Calculated properties

When Ba4Y2Cu7O15 (Cmmm) is calculated with DFT-r2SCAN, the total magnetic moment per atom is 0.00 Bohr magnetons per atom.
We ran DFT-r2SCAN on Tl2CdTe2 (P21/c) and found that its total magnetic moment per atom is 0.00 Bohr magnetons per atom.
We ran r2SCAN+rVV10 on TaNb2W2 (I4/mmm, tetragonal) and found that its total magnetic moment per atom is 0.00 Bohr magnetons per atom.
We ran DFT-r2SCAN on Cu2GeTe2Se (Imm2, orthorhombic) and found that its total magnetic moment per atom is 0.00 Bohr magnetons per atom.
We ran DFT-r2SCAN on V2Ru3Ge2 (R3m, rhombohedral) and found that its total magnetic moment per atom is 0.00 Bohr magnetons per atom.
When K2AuP (Cmcm, orthorhombic) is calculated with DFT-r2SCAN, the total magnetic moment per atom is 0.00 Bohr magnetons per atom.
We ran DFT-r2SCAN on SrAu2P4 (Fddd, orthorhombic) and found that its total magnetic moment per atom is 0.00 Bohr magnetons per atom.
We ran DFT-r2SCAN on BaMn2Ge2 (I4/mmm, tetragonal) and found that its total magnetic moment per atom is 0.00 Bohr magnetons per atom.
When CdGa4As4S (R3m) is calculated with optB86b-vdW, the total magnetic moment per atom is 0.00 Bohr magnetons per atom.
We ran r2SCAN+U on InMo7(P2O7)8 (P-1, triclinic) and found that its total magnetic moment per atom is 0.16 Bohr magnetons per atom.
When Hg8Cd3PtTe8S4 (Cm, monoclinic) is calculated with r2SCAN+rVV10, the total magnetic moment per atom is 0.00 Bohr magnetons per atom.
We ran r2SCAN+rVV10 on ordered MgTe0.75S0.25 (Pmm2, orthorhombic) and found that its total magnetic moment per atom is 0.00 Bohr magnetons per atom.
We ran r2SCAN+rVV10 on BiCuSb14Te24 (Cm, monoclinic) and found that its total magnetic moment per atom is 0.00 Bohr magnetons per atom.
We ran r2SCAN+rVV10 on Ni2VTe3 (P21/m) and found that its total magnetic moment per atom is 0.00 Bohr magnetons per atom.
We ran r2SCAN+rVV10 on V3C2 (Cmcm, orthorhombic) and found that its total magnetic moment per atom is 0.00 Bohr magnetons per atom.
We ran DFT-r2SCAN on GaZr3Te3 (P21/m) and found that its total magnetic moment per atom is 0.00 Bohr magnetons per atom.
We ran r2SCAN+rVV10 on Dy4Se3 (R-3m, rhombohedral) (remark: 4f moments left out) and found that its total magnetic moment per atom is 0.00 Bohr magnetons per atom.
When Y4Fe3Al16 (P4/mmm, tetragonal) is calculated with DFT-r2SCAN (remark: the magnetic order is undecided), the total magnetic moment per atom is 0.00 Bohr magnetons per atom.
When RuAsTe (P2_1/c, monoclinic) is calculated with DFT-r2SCAN, the total magnetic moment per atom is 0.00 Bohr magnetons per atom.
We ran r2SCANh on BiGa31O48 (P1, triclinic) and found that its total magnetic moment per atom is 0.00 Bohr magnetons per atom.
We ran DFT-r2SCAN on Ca3MgPt8 (R3m) and found that its total magnetic moment per atom is 0.00 Bohr magnetons per atom.
When Sr7CuW16O48 (P1) is calculated with r2SCAN+U, the total magnetic moment per atom is 0.21 Bohr magnetons per atom.
We ran DFT-r2SCAN on TiWCu (P4/nmm, tetragonal) and found that its total magnetic moment per atom is 0.00 Bohr magnetons per atom.
When Cs(NO3)2 (C2/c, monoclinic) is calculated with DFT-r2SCAN (remark: the magnetic order is undecided), the total magnetic moment per atom is 0.11 Bohr magnetons per atom.